Crystal; System; Theory; Remark; Gibbs energy of the eighth transition state relative to the separated reactants (Si-N breaks, 25 °C) [kJ/mol]; Gibbs energy of the product complex relative to the separated reactants (25 °C) [kJ/mol]
the aqueous cleavage of the Si-N bond of Si(NH2)2(OH)-NHSiH3 (a cluster model of silicon nitride) by water (helped by H3PO4); 3 further explicit waters, etchant at 1 mol/L, associative path; r2SCAN-D4/SMD//B3LYP-D4; this method missed its lab check; -26.9; -57.8